Computed values

r2SCAN+rVV10//rev-vdW-DF2 gives MoF6* + B* → MoF5* + BF* on Mo(110) predosed to 23.2 B per nm² (1.12 nm² surface supercell) (remark: the same calculation in rev-vdW-DF2 missed its lab check on clean surfaces' barriers; the path's real top is probably higher; only an estimate, as no saddle converged) an Ea relative to separately adsorbed reactants of 0.46 eV. r2SCAN meta-GGA predicts that an In atom (bonded to 4 O; to 5 O without the defect; 2.48 Å from the defect) at an O vacancy holding two H (charge +2; as one H on metal and a hydroxyl; the missing O was bonded to 4 In; nearest metals In at 2.1 Å, In at 2.3 Å, In at 2.5 Å, In at 2.6 Å and Ga at 3.3 Å) in a-InGaZnO (In:Ga:Zn = 4:1:1) (remark: not checked against measurements; a learned potential made the glass; without the cell's charged background, about 0.2 eV higher per unit of positive charge; with the core hole its sign may differ) has an initial-state contribution to the In 1s binding energy shift from the average over In atoms in the defect-free film of 0.83 eV and an initial-state In 1s core-level binding energy shift relative to the same atom in the defect-free structure of 0.58 eV. DD-PBE0 gives F on O's site in amorphous In-Zn oxide (In:Zn = 1:5) (remark: a learned potential made the glass; not checked against measurements; some of its traps are shallow in r2SCAN, and may ionise in a larger cell) a standard deviation of the ε(+1/-1) transition level across defect sites of 0.32 eV. r2SCAN on HSE06 geometries gives the F–N complex (F_O–N_O) in hexagonal lanthana (No. 164) (charge -1, spin 1/2, on the O site with 6 La at a mean 2.73 Å and the O site with 4 La at a mean 2.39 Å, about Cs symmetry, nucleus: O with 4 La at 2.32 to 2.46 Å, 2.46 Å from the atom with the most spin, mean of 2 alike) (remark: this charge is never the stable one; the defect's images may have set the spin's place) a spin density integrated over the atom's Voronoi cell of 0.057 electrons. DFT (PBEsol) gives non-centrosymmetric orthorhombic Pca21 ZrO2 co-substituted with N on 1.56% of the anion positions and Cl on 1.56% of the anion positions (zero stress, Zr32O62NCl supercell, single domain, axis 1 ∥ long axis, axis 3 ∥ P (fluorite reference)) (remark: not checked against measurements) a 33 component of the piezoelectric strain tensor d of -2.5 pm/V, a 31 component of the piezoelectric strain tensor d of -2.5 pm/V, a 32 component of the piezoelectric strain tensor d of -3.2 pm/V, a 15 component of the piezoelectric strain tensor d of -3.4 pm/V, a 24 component of the piezoelectric strain tensor d of 9.5 pm/V and an effective thin-film piezoelectric constant d33,f, clamped in plane, along c of -4.33 pm/V. transition-state theory on HSE06-D3(BJ)//r2SCAN+rVV10 gives the etch step (*Si)3Si(OH) + HF(g) + H2O(g) → (*Si)2SiF(OH) + *SiH + H2O(g) (HF breaking the Si-Si back bond, with H2O as the proton's relay) on Si(111):OH (one OH bound to each first-layer Si) (1.15 nm² supercell) (remark: r2SCAN+rVV10 missed its lab check on barriers; a higher saddle may lie on the way) a log base 10 of the per-second reaction rate constant of the adsorbed species at 25 °C of -22.8, a log base 10 of the per-second reaction rate constant of the adsorbed species at 250 °C of -7.5 and a log base 10 of the per-second reaction rate constant of the adsorbed species at 600 °C of 0.7. r2SCAN-D4/SMD//B3LYP-D4 predicts that the scission of the Si-N bond of Si(NHSiH3)(NH2)2-NHSiH3 (a Si3N4 model cluster) by H2PO4⁻ in aqueous solution (3 extra explicit H2O, [etchant] = 1 M, associative pathway) (remark: this method missed its lab check; ωB97M-V's Si-N barriers are far below those from measured etch rates) has a Gibbs energy of activation at 25 °C taken as the largest increase from the reactants or any preceding minimum of 33.5 kJ/mol and a log10 of the per-bond transition state theory rate in s⁻¹ at 25 °C in 1 M etchant of 6.9. DFT (PBEsol) predicts that Ru2Al3 (I4/mmm) (Os2Al3-type structure, in shear on (001) along [010], other stresses relaxed) has a true stress in shear at 21% strain of 16.8 GPa, a true stress in shear at 22.8% strain of 16.9 GPa, a true stress in shear at 24.5% strain of 16.9 GPa, a true stress in shear at 26.2% strain of 16.4 GPa and a true stress in shear at 28% strain of 15.4 GPa. HSE06 hybrid DFT predicts that the Al–B complex (Al_Si–B_Si) in α-quartz silicon dioxide (No. 154) (lowest-energy structure taken separately for each charge) (remark: the supercell may bias an open shell's anisotropy; not checked against measurements) has a lowest principal value of the elastic dipole tensor for q = -1, EF = E_VBM (positive = expansive) of -4.3 eV, a second-largest principal value of the elastic dipole tensor Pij at q = -1 with the Fermi level at the valence band edge (positive sign for expansion) of -0.8 eV and a largest principal elastic dipole component, q = -1, Fermi level referenced to and set at the VBM (positive sign for lattice dilation) of 3.9 eV. HSE06 hybrid DFT gives N on Si's site with added H near the interface of HfO2 on Si(001) (2.1 Å into the Si from interface 1, the upper (001) face of Si against HfO2) (remark: one site in one model; includes a wider rearrangement of the stack; its depth differs with its charge; this method missed its lab check) an E(+2/0) − EV, with EV of Si of 0.26 eV. DD-PBE0 on HSE06 geometries predicts that O on N's site next to a vacancy of B in BN (F-43m) (charge +1, spin 3/2, about C3v symmetry) (remark: a state with opposed spins is lower; not HSE06's ground state) has a combined contribution of all boron atoms to the net spin magnetisation of -0.03 electrons, a combined contribution of all nitrogen atoms to the net spin magnetisation of 2.97 electrons and a combined contribution of all oxygen atoms to the net spin magnetisation of 0.06 electrons. DD-RSH-CAM predicts that Bi on Al's site in MgAl2O4 spinel (remark: spin-orbit coupling matters here, and is left out; the host's gap may be too wide) has a (0/−2) charge transition level above the VBM of 7.59 eV, a (0/−2) charge transition level below the CBM of 1.65 eV, a (−2/−3) charge transition level above the VBM of 8.05 eV, a (−2/−3) charge transition level below the CBM of 1.18 eV, a (−3/−4) charge transition level above the VBM of 8.90 eV and a (−3/−4) charge transition level below the CBM of 0.34 eV.